Simulation summary

r2SCAN+rVV10 predicts that In3 Sn2 Te6 in R-3m has a net magnetization of 0.00 μ_B/atom.

DFT (r2SCAN) predicts that Al4 F15 Ir1 in R-3c has a volume of 10.9 Å³/atom.

DFT (r2SCAN) gives the (1 1 0) Be7 Co4 Hf3 Si1 surface in Fm-3m a surface energy σ of 2.42 J/m2.

the study of a defect (r2SCAN, against HSE06's band edges) predicts that a substitutional calcium impurity at the lanthanum site (CaLa) in Ba3 La4 O9 in R3 has a defect formation energy (DFE) with E_F at the center of the band gap, under defect-favoring growth conditions of -0.41 eV.